crystal  functional  remark  adatom binding energy relative to the free atom (negative = bound) [eV]
individual Mg atom on an uncovered AlN(101̄0) substrate  rev-vdW-DF2  the same calculation in r2SCAN+rVV10 missed its lab check on metal adatoms  -1.324
single Ni adatom on 1.5% biaxially tensile-strained Cu(110)  PBEsol  the same calculation in r2SCAN+rVV10 missed its lab check on metal adatoms; the adatom is metastable, as it's lower once it enters or rearranges the surface  -4.462
Zr_1 on monolayer MoSe₂  rev-vdW-DF2  the same calculation in r2SCAN+rVV10 missed its lab check on metal adatoms; a closer site of lower spin may have been missed; the adatom is metastable, as it's lower once it enters or rearranges the surface  -2.576
Ir monomer on Pt(111)  RPBE  the same calculation in r2SCAN+rVV10 missed its lab check on metal adatoms  -4.309